First-principles data

tetragonal CaLa2Pd2 (P4/mbm, tetragonal) / DFT-r2SCAN / La quadrupolar coupling constant C_Q (absolute value) 31.4 MHz / highest La NQR frequency 6.47 MHz / EFG V_zz (Pd) -3.21 ×10²¹ V/m² / EFG asymmetry parameter η at the Pd site 0.94 / Pd quadrupolar coupling constant C_Q (absolute value) 51.3 MHz / highest Pd NQR frequency 13.7 MHz